DFT results

Crystal  Space group  Case  Functional  Remark  Result  lab value
WTlOI4  C2/m  -  vdW-DF3-opt2  -  density of states within about 0.4 eV of the Fermi energy 0.533 states/eV per atom  -
NbCu$_2$  Immm  -  PET-MAD-S 1.6 (machine-learned potential)  doubtful: it relaxed to a cell whose proportions differ from the given one's by over 8%; without LO-TO splitting  highest phonon wavenumber at q = 0 (without LO–TO splitting) 235 cm^-1  -
Be$_2$Al$_2$Si$_2$P$_5$N  P1  -1.2% uniaxial deformation along [100]  SevenNet-l3i5 (machine-learned potential)  -  E$_{strained}$ − E$_{unstrained}$ 0.604 meV per atom; uniaxial stress (+ tensile, − compressive) -1.015 GPa  -
Cs$_2$SrMgBr$_6$  Fm$\bar{3}$m  -  MS0  doubtful  reciprocal of the direction-averaged inverse hole effective mass 1.495 mₑ  -
MgCd$_2$SeTe$_2$  P3m1  -  HSE06  -  computed VBM–CBM gap 1.69 eV  -
TiCuAl$_2$  I$\bar{4}$m2  -  GAM  -  V/N 14.8 Å3/atom  -
Cs3RbAu2Bi2  Pm  -  r²SCAN  without LO-TO splitting  highest phonon wavenumber at q = 0 (without LO–TO splitting) 146 cm^-1  -
NbAl  Cmcm  -  PBEsol+DMFT  -  maximum long-time d-shell magnetic moment in the paramagnetic phase 0.056 μB; max. instantaneous d moment 1.747 μB; m*/m$_{band}$ 1.113  -
Ga$_2$Al$_2$B$_3$As$_7$  I$\bar{4}$m2  -  r2SCAN+D3(BJ)-ATM  -  V/N 18.5 Å3/atom  -
ZnGeAs2  R3m  -  LDA  doubtful: it includes the strain energy of another functional's geometry  formation energy -0.07 eV atom⁻¹  ZnGeAs2 (I-42d): formation enthalpy = -73.2 kJ/mol
MgCd$_2$ZnTe$_4$  R3m  -  MACE-MPA-0 (machine-learned potential)  -  softest optical mode frequency at q = 0 (negative if unstable) 22.97 cm^-1  -
ScYAl2N4  P2/m  -  PBEsol  doubtful  low-frequency dielectric constant 37.3  -
Ti$_2$In  P6$_3$/mmc  -  PBEsol  -  V/N 17.9 Å3/atom  -
PtPdCo$_2$Ni$_2$  Imm2  -  PBEsol  -  density of states within about 0.4 eV of the Fermi energy 1.397 states/eV per atom; spin polarization around the Fermi energy -71.03 %; G$_{VRH}$ 85.78 GPa; isotropic Young's modulus in the Voigt–Reuss–Hill (VRH) scheme 228.7 GPa; highest zone-center phonon frequency of the computed cell 404.5 cm^-1; maximum site-projected spin moment 1.875 μB  -
Pb$_4$MgS$_5$  R$\bar{3}$m  -  r²SCAN  -  formation energy -0.85 eV atom⁻¹  -
FeSc$_3$N  Pm$\bar{3}$m  -  PBEsol  -  density of states within about 0.2 eV of the Fermi energy 0.977 states/eV per atom; spin polarization around the Fermi energy -25.60 %; G$_{VRH}$ 64.84 GPa; isotropic Young's modulus in the Voigt–Reuss–Hill (VRH) scheme 162.8 GPa; elastic tensor component C$_{11}$ 190.9 GPa; elastic tensor component C$_{12}$ 70.86 GPa  -